TaWSe₄ [P-3m1, #164], As_Se defect (site 4 of 4), on 1 of 24 sublattice sites
functional: r2SCAN+D3(BJ)
energy of substitution: 1.76 eV

PbMg₂S₃O₁₂ [P6₃/m, #176]
functional: DFT-PBE
cell length a: 8.621 Å
lattice parameter c: 7.661 Å

zinc-blende gallium antimonide (110), 8.8 Å slab
functional: hybrid DFT (HSE06)
electron affinity χ: 3.77 eV
experiment: electron affinity = 4.06 eV (single crystal, (110) face, photoelectric threshold minus gap)

gamma′-Ni3Al [Pm-3m], (111) surface, 8.1 Å film
functional: DFT-PBEsol
mean NN distance: 2.453 Å
slab thickness d between the centres of the outermost atoms: 6.229 Å
smallest interatomic separation: 2.444 Å

Sr₂F₃Cl [R3m, #160]
functional: DFT-PBE
remark: doubtful
directional harmonic mean hole mass ⟨1/mh*⟩⁻¹: 2.851 mₑ

C54-titanium disilicide (100), 9.5 Å slab
functional: vdW-DF-C09
remark: doubtful: it includes the strain energy of another functional's geometry
surface energy per unit area: 2.61 J/m²

TaNbC [P3m1, #156]
functional: DFT (r2SCAN)
cell length a: 3.123 Å
lattice parameter c: 4.963 Å
crystal density: 11.32 g/cm^3
mean NN distance: 2.192 Å
smallest interatomic separation: 2.187 Å

manganese bismuth (MnBi) [P6₃/mmc, #194], (11-20)-oriented surface, 6.3 Å slab
functional: DFT (LDA)
net magnetization: 1.74 μB/atom

BaCd₂Sb₂, (10-11) thin film, ~7 Å thick, indexed on the ordered crystal's axes, outermost Ba replaced by Eu
functional: DFT-PBEsol
electron work function: 3.81 eV

Sb2SeSI2 [Pmn21]
functional: PBE+D3(BJ)
remark: doubtful
electron band mass: 0.38 mₑ

CaTlScN₂ (11-20) [R3m, #160], 5.1 Å slab
functional: DFT-PBEsol
IP: 3.74 eV

NiFe (10-10) [R-3m, #166], 4.3 Å slab
functional: DFT-PBEsol
density of states within about 0.2 eV of the Fermi energy: 1.113 states/eV per atom
spin polarization ratio near the Fermi energy: -68.36 %
maximum site-projected spin moment: 2.790 Bohr magnetons

ScGaN2 [P3m1], (11-20) surface, 6.8 Å film
functional: DFT-PBE
IP: 4.43 eV

VGaSb (0001) [P3₁12, #151], 9.3 Å slab
functional: DFT-PBEsol
electron work function: 4.21 eV

Mg₂Ni (101) [I4/mcm, #140], 7.9 Å slab
functional: DFT (LDA)
mean NN distance: 2.463 Å
slab thickness d between the centres of the outermost atoms: 6.560 Å
smallest interatomic separation: 2.316 Å

Cd₃SSe₂ (100) [I-4m2, #119], 8.6 Å slab
functional: revPBE
IP: 5.71 eV